Computed values

Q: What does PW91 give for rhombohedral InGaO3 [R3c, rhombohedral] (R3 site ordering, fraction of unlike pairs = 100%) (remark: doubtful: it includes the strain energy of another functional's geometry)?
A: The E − E(R-3 ordering) is 0.725 meV atom⁻¹.

Q: What does DFT-PBEsol give for rhombohedral GaAlO3 [R32, rhombohedral] (R32 site ordering, fraction of unlike pairs = 75%)?
A: The E − E(R-3 ordering) is 7.086 meV atom⁻¹.

Q: What does AM05 give for ZnSiCl6 [P-3] (remark: doubtful: it includes the strain energy of another functional's geometry)?
A: The E − E(R-3 ordering) is -36.80 meV atom⁻¹.